DFT results

compound & space group & system & method & remark & result \\
\hline
sapphire (Al$_2$O$_3$) & - & substitutional S impurity at the O site, charge 0, C2 symmetry, atom: the defect's S, with 4 Al as neighbours & HSE06 at r2SCAN's lattice & - & ω$_E$ (stiffest axis, all other atoms clamped) 584 cm^-1 \\
cubic Y2O3 & Ia-3 & F on O's site next to Si on Y's site, charge -2, C1 symmetry, atom: the defect's Si, with 2 O as neighbours & DFT (r2SCAN) & the structure may be metastable in r2SCAN & ω$_E$ (stiffest axis, all other atoms clamped) 421 cm^-1; second-highest vibrational wavenumber from the single-atom partial Hessian (all other atoms frozen) 389 cm^-1; Einstein wavenumber along the softest principal axis (all other atoms fixed) 233 cm^-1 \\
alpha-SnO & - & K-H pair (K$_\text{Sn}$–H$_\text{i}$), charge 0, C1 but nearly Cs symmetry, atom: the defect's H, with 1 O as neighbours & DFT (r2SCAN) & the structure may be metastable in r2SCAN & ω$_E$ (stiffest axis, all other atoms clamped) 3283 cm^-1; second-highest vibrational wavenumber from the single-atom partial Hessian (all other atoms frozen) 1025 cm^-1; Einstein wavenumber along the softest principal axis (all other atoms fixed) 768 cm^-1 \\
baddeleyite (ZrO$_2$) & - & O-O pair (O$_\text{i}$–O$_\text{i}$), charge +1, at a 3-fold site of O, C1 symmetry, atom: the defect's O with the shorter distance to its nearest O, with 1 O and 3 Zr as neighbours & DFT (r2SCAN) & - & ω$_E$ (stiffest axis, all other atoms clamped) 673 cm^-1; second-highest vibrational wavenumber from the single-atom partial Hessian (all other atoms frozen) 450 cm^-1; Einstein wavenumber along the softest principal axis (all other atoms fixed) 292 cm^-1 \\
cubic Sc$_2$O$_3$ & - & F-N pair (F$_\text{O}$–N$_\text{O}$), charge -1, C1 symmetry, atom: the defect's F, with 4 Sc as neighbours & DFT (r2SCAN) & - & ω$_E$ (stiffest axis, all other atoms clamped) 407 cm^-1; second-highest vibrational wavenumber from the single-atom partial Hessian (all other atoms frozen) 290 cm^-1; Einstein wavenumber along the softest principal axis (all other atoms fixed) 211 cm^-1 \\
hexagonal BN & - & N-O pair (N$_\text{B}$–O$_\text{N}$), at the measured lattice, charge 0, Cs symmetry, atom: the defect's N, with 2 N as neighbours & DFT (r2SCAN) & - & ω$_E$ (stiffest axis, all other atoms clamped) 802 cm^-1; second-highest vibrational wavenumber from the single-atom partial Hessian (all other atoms frozen) 778 cm^-1; Einstein wavenumber along the softest principal axis (all other atoms fixed) 446 cm^-1 \\
zinc-blende GaAs & - & B-vacancy pair (B$_\text{Ga}$–V$_\text{As}$), charge +1, Cs symmetry, atom: the defect's B, with 3 As as neighbours & DFT (r2SCAN) & - & ω$_E$ (stiffest axis, all other atoms clamped) 592 cm^-1; second-highest vibrational wavenumber from the single-atom partial Hessian (all other atoms frozen) 588 cm^-1; Einstein wavenumber along the softest principal axis (all other atoms fixed) 357 cm^-1 \\
ferroelectric orthorhombic HfO$_2$ & - & C-C pair (C$_\text{O}$–C$_\text{O}$), charge -1, at a 4-fold site of O, C1 symmetry, atom: one of the defect's two C, with 1 C and 4 Hf as neighbours & DFT (r2SCAN) & - & ω$_E$ (stiffest axis, all other atoms clamped) 823 cm^-1; second-highest vibrational wavenumber from the single-atom partial Hessian (all other atoms frozen) 772 cm^-1; Einstein wavenumber along the softest principal axis (all other atoms fixed) 435 cm^-1 \\
4H-SiC & P6$_3$mc & B-O pair (B$_\text{C}$–O$_\text{C}$), 4H polytype, charge 0, Cs symmetry, atom: the defect's B, with 4 Si as neighbours & HSE06 at r2SCAN's lattice & - & ω$_E$ (stiffest axis, all other atoms clamped) 843 cm^-1 \\
zinc-blende AlAs & F-43m & C on As's site next to interstitial H, charge 0, C3v symmetry, atom: the defect's C, with 1 H and 3 Al as neighbours & DFT (r2SCAN) & - & ω$_E$ (stiffest axis, all other atoms clamped) 818 cm^-1; second-highest vibrational wavenumber from the single-atom partial Hessian (all other atoms frozen) 596 cm^-1; Einstein wavenumber along the softest principal axis (all other atoms fixed) 596 cm^-1 \\
diamond (C) & - & Mg-N pair (Mg$_\text{C}$–N$_\text{C}$), charge -1, C3v symmetry, atom: the defect's N, with 3 C and 1 Mg as neighbours & PBEsol at r2SCAN's lattice & - & ω$_E$ (stiffest axis, all other atoms clamped) 922 cm^-1 \\
CuAu-I ordered InGaAs2 & P-4m2 & S on As's site next to interstitial H, In and Ga in alternate (001) planes (the real alloy is mostly random), charge 0, Cs symmetry, atom: the defect's S, with 1 Ga and 2 In as neighbours & DFT (r2SCAN) & - & ω$_E$ (stiffest axis, all other atoms clamped) 266 cm^-1; second-highest vibrational wavenumber from the single-atom partial Hessian (all other atoms frozen) 262 cm^-1; Einstein wavenumber along the softest principal axis (all other atoms fixed) 176 cm^-1 \\
beta-Ga$_2$O$_3$ & - & substitutional N impurity at the O site, charge +1, at a 3-fold site of O, Cs symmetry, atom: the defect's N, with 1 O and 3 Ga as neighbours & HSE06 at r2SCAN's lattice & - & ω$_E$ (stiffest axis, all other atoms clamped) 654 cm^-1 \\
wurtzite GaN & P63mc & P on N's site next to a vacancy of N, charge +3, Cs symmetry, atom: the defect's P, with 4 Ga as neighbours & DFT (r2SCAN) & - & ω$_E$ (stiffest axis, all other atoms clamped) 476 cm^-1; second-highest vibrational wavenumber from the single-atom partial Hessian (all other atoms frozen) 392 cm^-1; Einstein wavenumber along the softest principal axis (all other atoms fixed) 376 cm^-1 \\
zinc-blende InP & F$\bar{4}$3m & C-C pair (C$_\text{P}$–C$_\text{P}$), charge +2, Cs symmetry, atom: one of the defect's two C, with 1 C and 3 In as neighbours & DFT (r2SCAN) & - & ω$_E$ (stiffest axis, all other atoms clamped) 1322 cm^-1; second-highest vibrational wavenumber from the single-atom partial Hessian (all other atoms frozen) 251 cm^-1; Einstein wavenumber along the softest principal axis (all other atoms fixed) 199 cm^-1 \\
wurtzite ZnO & P6$_3$mc & substitutional P impurity at the O site, charge -1, C3v symmetry, atom: the defect's P, with 4 Zn as neighbours & PBEsol at r2SCAN's lattice & - & ω$_E$ (stiffest axis, all other atoms clamped) 368 cm^-1 \\
rhombohedral LaAlO$_3$ & - & N-vacancy pair (N$_\text{O}$–V$_\text{Al}$), charge +1, C1 symmetry, atom: the defect's N, with 2 O and 3 La as neighbours & DFT (r2SCAN) & - & ω$_E$ (stiffest axis, all other atoms clamped) 869 cm^-1; second-highest vibrational wavenumber from the single-atom partial Hessian (all other atoms frozen) 691 cm^-1; Einstein wavenumber along the softest principal axis (all other atoms fixed) 362 cm^-1 \\
2H-WSe2 & P63/mmc & vacancy of W next to interstitial H, 2H polytype, at the measured lattice, charge -2, Cs but nearly C2v symmetry, atom: the defect's H, with 2 W as neighbours & DFT (r2SCAN) & - & ω$_E$ (stiffest axis, all other atoms clamped) 1236 cm^-1; second-highest vibrational wavenumber from the single-atom partial Hessian (all other atoms frozen) 1185 cm^-1; Einstein wavenumber along the softest principal axis (all other atoms fixed) 822 cm^-1 \\
CaF$_2$ & Fm$\bar{3}$m & Y-H pair (Y$_\text{Ca}$–H$_\text{i}$), charge 0, C4v symmetry, atom: the defect's H, with 1 Y, 8 F and 3 Ca as neighbours & DFT (r2SCAN) & - & ω$_E$ (stiffest axis, all other atoms clamped) 1058 cm^-1; second-highest vibrational wavenumber from the single-atom partial Hessian (all other atoms frozen) 997 cm^-1; Einstein wavenumber along the softest principal axis (all other atoms fixed) 986 cm^-1 \\
diamond-cubic Ge & - & B-O pair (B$_\text{Ge}$–O$_\text{i}$), at the measured lattice, charge -1, C1 but nearly Cs symmetry, atom: the defect's O, with 1 B and 1 Ge as neighbours & DFT (r2SCAN) & - & ω$_E$ (stiffest axis, all other atoms clamped) 899 cm^-1; second-highest vibrational wavenumber from the single-atom partial Hessian (all other atoms frozen) 296 cm^-1; Einstein wavenumber along the softest principal axis (all other atoms fixed) 143 cm^-1 \\